Calculated properties

We ran r²SCAN+rVV10 on In3P2 (R-3m) and found that its volume per atom is 25.2 Å3/atom. When In2SbSe5 (C2/m, No. 12) (spin-unpolarized) is calculated with r²SCAN+rVV10, the ρ_calc is 5.90 g/cm^3 and the atomization energy per atom is 3.19 eV/atom. When Zn2MnSnO6 (Pc, No. 7) is calculated with r²SCAN+U+rVV10, the magnetic moment per atom is 0.00 Bohr magnetons per atom. When ordered SnSe0.25S0.75 (R3, No. 146) is calculated with r²SCAN+rVV10, the formation energy from the elements is -0.46 eV/atom. When strontium gallium sulfide (Cccm, No. 66) is calculated with DFT-r2SCAN, the volume per atom is 23.9 Å3/atom. When the Ta2V4InSn(103) surface (P4/mmm, No. 123) is calculated with DFT-r2SCAN, the surface energy is 2.15 J m-2. We ran r²SCAN+U on the CrWF6(11-26) surface (R32, No. 155) (remark: may be polar) and found that its surface energy is 0.98 J m-2. When LiY (P21/m, No. 11) is calculated with DFT-r2SCAN, the formation energy from the elements is 0.03 eV/atom.